WRuO4 [Cmmm] by DFT-PBEsol => cell parameter a 6.767 angstrom, cell length b 6.843 angstrom, lattice constant c 2.784 angstrom, mass density 8.987 g/cc, mean nearest-neighbour distance 1.959 angstrom, shortest interatomic distance d_min 1.927 angstrom
In2Ga2Se3Te, As_Se center (site 3 of 3) in a sheet, 8.33% As by DFT-PBEsol (remark: doubtful) => E_vac − EF 5.4 eV